Computed values

* intermetallic YPd6Cu6 [C2/m], neutral interstitial B atom, 26-atom simulation cell, with respect to the elemental phases: DFT (PBEsol) E_form 0.38 eV
* Hf5S8Se2, neutral Se vacancy in a sheet, 30-atom cell, from the pure elements: DFT (PBEsol) E_form 3.24 eV